- gaseous SbO⁺, singlet, cation of: antimony monoxide: ωB97X-D3(BJ) zero-point energy 0.064 eV, harmonic frequency 1035 1/cm
- gaseous MgMe(NH2), name: amido(methyl)magnesium: ωB97X-D3(BJ) zero-point energy 1.592 eV, lowest harmonic vibrational frequency 41 1/cm, highest harmonic frequency 3660 1/cm
- gaseous SiH2(PMe3)⁺, doublet, cation of: dihydrido(trimethylphosphine)silicon: ωB97X-D3(BJ) zero-point energy 3.574 eV
- gaseous SrF⁻, singlet, anion of: strontium monofluoride: ωB97X-D3(BJ) zero-point energy 0.026 eV, harmonic frequency 417 1/cm
- gaseous IrH(CO)4⁺, doublet, cation of: tetracarbonylhydridoiridium: ωB97X-D3(BJ) zero-point energy 1.138 eV
- gaseous In(OiPr), name: isopropoxoindium: ωB97X-D3(BJ) zero-point energy 2.652 eV
- gaseous Fe(C4H6)(CO)3, name: (butadiene)tricarbonyliron: ωB97X-D3(BJ) zero-point energy 3.166 eV
- gaseous In(AsH3), name: (arsine)indium: ωB97X-D3(BJ) zero-point energy 0.629 eV, lowest harmonic vibrational frequency 104 1/cm, highest harmonic frequency 2292 1/cm
- gaseous ZrCl2I⁺, singlet, cation of: dichloroiodozirconium: ωB97X-D3(BJ) zero-point energy 0.094 eV
- gaseous RuO2H⁻, singlet, anion of: hydridodioxoruthenium: ωB97X-D3(BJ) zero-point energy 0.326 eV
- gaseous SiOCl⁻, singlet, anion of: chlorooxosilicon: ωB97X-D3(BJ) zero-point energy 0.107 eV
- gaseous Sb(SH)2⁻, singlet, anion of: bis(sulfanyl)antimony: ωB97X-D3(BJ) zero-point energy 0.505 eV, lowest harmonic vibrational frequency 119 1/cm, highest harmonic frequency 2720 1/cm
- gaseous ZnCl(OAc)⁻, doublet, anion of: (acetato)chlorozinc: ωB97X-D3(BJ) zero-point energy 1.402 eV
- gaseous Mo(NtBu)F2, name: (tert-butylimido)difluoromolybdenum: ωB97X-D3(BJ) zero-point energy 3.562 eV
- gaseous AsH2(NCO)⁻, doublet, anion of: (isocyanato)arsine: ωB97X-D3(BJ) zero-point energy 0.703 eV, lowest harmonic vibrational frequency 52 1/cm, highest harmonic frequency 2241 1/cm
- gaseous RhCp(CNMe), name: (cyclopentadienyl)(methyl isocyanide)rhodium: ωB97X-D3(BJ) (remark: a ground state's spin is unsure) zero-point energy 3.579 eV